Ti4TaGe5 (#123) by PET-OMat-S (machine-learned potential) → E_f -0.3 eV per atom